Computed values

When a fluorine interstitial defect adjacent to substitutional arsenic on the silicon site in quartz (SiO2) [P3221, trigonal] (charge -1, spin 1/2, about C1 symmetry, nucleus: O with 2 Si at 1.61 to 1.63 Å, 4.24 Å from the atom with the most spin) is calculated with HSE (remark: this charge is never the stable one), the principal ¹⁷O hyperfine value (smallest in size) is -2.13 MHz, the principal ¹⁷O hyperfine value (middle in size) is -2.21 MHz, the principal ¹⁷O hyperfine value (largest in size) is -8.26 MHz and the core-polarization part of the isotropic ¹⁷O hyperfine coupling is 1.53 MHz.